Computed values

tetragonal P42/nmc ZrO2 with La substituting 6.25% of the cation sites and F substituting 3.12% of the anion sites, stress-free, one quasi-random Zr30La2O62F2 cell by hybrid DFT (HSE06) (remark: not checked against measurements) → calculated band gap (counting any defect levels) 5.69 eV
polar orthorhombic (Pca21) ZrO2 with Al on 6.25% of the cation sites, Ge on 3.12% of the cation sites and compensating vacancies on 1.56% of the O sites, stress-free, one quasi-random Zr29Al2GeO63 cell, single domain, axis 1 the long one and 3 along the polarization as counted from fluorite by DFT-PBEsol (remark: not checked against measurements; the polar phase is strongly distorted) → piezoelectric modulus e33 -1.61 C/m2, piezoelectric modulus e31 -1.44 C/m2, piezoelectric modulus e32 -2.15 C/m2, piezoelectric modulus e15 -0.25 C/m2, piezoelectric modulus e24 1.09 C/m2
SiCl adlayer on the Ni/Si-terminated NiSi(111) surface, 1.16 nm² cell by rev-vdW-DF2 (remark: not checked against measurements; the surface itself rearranges) → average formation energy per adsorbate at a coverage of 5.2 nm⁻², relative to gas-phase SiH4, HCl and H2 -1.42 eV
AlN, aluminum on the nitrogen site (Al_N), charge +1, spin 3/2, about C3v symmetry, nucleus: Al with 4 N at 1.87 to 1.90 Å, 4.91 Å from the atom with the most spin, mean of 6 alike by r2SCAN on HSE06 geometries (remark: the sign means little, as η is near 1) → ²⁷Al quadrupolar coupling constant -2.55 MHz
the aqueous cleavage of the Si-Si bond of SiH2(OH)-SiH(SiH3)2 (a cluster model of silicon) by HF2⁻, 3 further explicit waters, etchant at 1 mol/L, associative path by PBE0-D3(BJ)/SMD//B3LYP-D4 (remark: this method missed its lab check) → Gibbs free energy barrier at 25 °C (largest rise from the reactants or any preceding minimum) 56.4 kJ mol⁻¹, log10 k (Eyring, per bond, k in s⁻¹, 25 °C, 1 M etchant) 2.9
atomic Cl adsorbed on bare α-quartz SiO2(0001), closed by siloxane bridges, coverage 0.70 per nm² by r2SCAN+rVV10 → deformation energy of the surface 0.01 eV, interaction term of the adsorption energy, with adsorbate and surface in their deformed geometries -0.23 eV, ΔE_c,nl on adsorption (nonlocal dispersion term) -0.09 eV, ΔE_ZPE on adsorption 0.01 eV
monoclinic ZrO2 [P21/c], Ti on Zr's site, charge +2, spin 1, about C1 symmetry, nucleus: O with 1 Ti at 2.17 Å, 2 Zr at 2.19 to 2.20 Å and 3 O at 2.38 to 2.48 Å, 2.47 Å from the atom with the most spin by r2SCAN on HSE06 geometries (remark: a lower, rearranged state exists) → ¹⁷O NQCC -10.9 MHz, spin density integrated over the atom's Voronoi cell 0.663 electrons
SiC [P63mc, No. 186], 4H polytype, in compression along [10-10], other stresses relaxed by DFT (r2SCAN) → deformation energy (19% compressive strain) 608.0 meV per atom, deformation energy (20% compressive strain) 660.0 meV per atom
bare W(110), reaction [S]* + TaCl5 → Cl* + [S]TaCl4* at a full inhibitor layer of butanethiol (bound by BuSH → C4H9* + S* + ½ H2; 2.7 per nm²), 1.48 nm² cell, gas at 10 Pa by transition-state theory on rev-vdW-DF2//r2SCAN+rVV10 (remark: not checked against measurements; an unconfirmed saddle; with estimated vibrations) → log10[k(400 °C)/s⁻¹] for the adsorbed precursor state reacting 4.3
(Sc, Ta) co-doped rutile TiO2 with 1 Sc and 1 Ta on Ti sites in 16 formula units, lowest arrangement found, stress-free, space group Fmm2 by r2SCAN+rVV10 (remark: not checked against measurements; its symmetry isn't settled) → O contribution to the valence band maximum 0.97, Ti contribution to the conduction band minimum 0.96
TiN(111), with a full layer of O in the places of the next N, and H on one O in three, Xe atom (no bond to the surface) of reacted XeF2 (split into Xe (with no bond to the surface) and 2 × F (on Ti)), coverage 1.08 per nm² by r2SCAN ΔSCF on r2SCAN+rVV10 geometries (remark: its lab check passed, but had no case like this; an idealized termination; other products may be lower; the hole is probably overscreened in this small cell) → binding energy E_b of the xenon 3d5/2 level with respect to the Fermi energy after calibration to one experimental line 671.39 eV
HfO2, polar orthorhombic phase (Pca21), (001) film at -2% biaxial strain, single domain, axis 1 the long one and 3 along the polarization as counted from fluorite by DFT (LDA) (remark: not checked against measurements) → elastic constant C11 496 GPa, elastic constant C22 428 GPa, elastic constant C33 441 GPa, elastic constant C23 162 GPa, elastic constant C13 162 GPa, elastic constant C12 222 GPa
the gas-phase reaction ZnMe(iPr) → ZnHMe + propene by r2SCAN-D4//PBE0-D3(BJ) (remark: not checked against measurements) → enthalpy of reaction at 298 K 84.6 kJ mol⁻¹
thermal ALD of Rh on Rh(111) from Rh(acac)3, then N2O, doses: 10 Pa for 2 s then 100 Pa for 10 s, with 5 s purges, acac: acetylacetonate by a mean-field microkinetic model on optB88-vdW//rev-vdW-DF2 (worse than guessing on published processes) (remark: this model missed its lab check; the model has no sink for the precursor's carbon, so any that stays limits growth; self-limited growth, with solid C favoured) → net Rh growth per cycle at 200 °C 0.58 atoms/nm²
gas-phase dissociative electron attachment e⁻ + BMe2(StBu) → BMe(StBu)⁻ + CH3 by r2SCAN-D4//ωB97X-D3(BJ) (remark: not checked against measurements) → thermochemical onset at 0 K 3.51 eV
Al-doped rutile TiO2 with 2 Al replacing Ti and 1 O vacancy per 16 formula units, lowest arrangement found, (110) film clamped to the lattice of RuO2, space group Cm, the ideal rutile cell's axes a ≤ b, single domain at 0 K and fixed strain by DFT (LDA) (remark: the same calculation in r2SCAN+rVV10 missed its lab check; the rutile cell can't hold a distortion that may lower it; for one orientation of the dopants; the cell is polar, so this may be a frozen ferroelectric's response; undoped rutile TiO2 comes out much too soft) → through-thickness large-signal dielectric constant κ for a ±1 MV/cm field swing 61.5, polarisation response to a 1 MV/cm field normal to the film, in the less polarisable sense 5.23 μC/cm2, energy stored per unit volume at a through-thickness field of 1 MV/cm of the stiffer polarity 2.59 J/cm³